First-principles data

K3Er3NpS8 (space group R-3m) was studied in r²SCAN+rVV10, where its magnitude of the Np spin magnetic moment with spin-orbit coupling, excluding 4f moments equals 2.77 Bohr magnetons.
Rb2Pm2US6 (space group C2/m) was studied in r²SCAN+rVV10, where its magnitude of the U spin magnetic moment with spin-orbit coupling, excluding 4f moments equals 1.78 Bohr magnetons.
Rb3Tm3NpS8 (space group R-3m) was studied in r²SCAN+rVV10, where its magnitude of the Np spin magnetic moment with spin-orbit coupling, excluding 4f moments equals 2.77 Bohr magnetons and its total spin magnetization (SOC included, 4f moments excluded) equals 2.87 μB per formula unit.